According to r²SCAN shifted to the HSE06 gap, Er3SmS6 (P21/m) (remark: 4f levels left out) has a theoretical onset energy in excess of the band gap E_g of 0.66 eV, a direct absorption onset at α = 10 μm⁻¹ of 3.78 eV, an α at 589 nm (direct transitions only) of 0.038 per μm and a photovoltaic efficiency limit of a 0.5 μm film from direct optical transitions of 9.7 %.

At the DFT-r2SCAN level, Sn3Ti2Hf3 (P63/mcm) shows an interband contribution to ε_2 at 3 eV of 14 and an interband contribution to ε_2 at 5 eV of 9.3.

According to DFT-r2SCAN, RuTa2Hf2 (I4/mmm) has an interband contribution to ε_2 at 3 eV of 15 and an interband contribution to ε_2 at 5 eV of 12.

At the DFT-r2SCAN level, Pr2Mn3Sb4S12 (P-1) shows an average Bader volume per Pr atom of 19.2 Å3, an average Bader volume per Mn atom of 11.9 Å3, an average Bader volume per Sb atom of 22.1 Å3 and an average Bader volume per S atom of 26.0 Å3.

At the DFT-r2SCAN level, ZrTi2Rh (Immm) shows an unscreened Drude plasma frequency ħω_p of 3.76 eV, a lowest principal unscreened plasma frequency of 2.59 eV, a lowest plasmon energy of 9.75 eV, a plasmonic quality factor −ε_1/ε_2 at 633 nm of 0.22, a solar absorptance α_s (opaque) of 39 % and a light transmittance τ_v of a 10 nm layer of 21 %.

At the DFT-r2SCAN level, MnYbGe (P-62m) shows a ρλ along the worst axis of 185 ×10⁻¹⁶ Ω m².

According to DFT-r2SCAN, SnRuCoTa (F-43m) has a 5s orbital population per Sn atom (occupied states) of 1.2, a normalized first moment of the occupied Sn 5s projected density of states about the VBM of -9.12 eV, a 5p orbital population per Sn atom (occupied states) of 3.0 and a normalized first moment of the occupied Sn 5p projected density of states about the VBM of -4.35 eV.

At the r²SCAN+U level, Au3Co4YO12 (Im-3) shows a DOS effective mass m_d* of the conduction band of 3.6 m₀, an effective conduction band density of states (300 K) of 1.7e+20 cm⁻³, an energy of the next conduction band above the lowest one of 0.00 eV, a m_h of 6.6 m₀, a hole DOS effective mass of 16 m₀ and a 300 K effective density of valence-band states N_V of 1.6e+21 cm⁻³.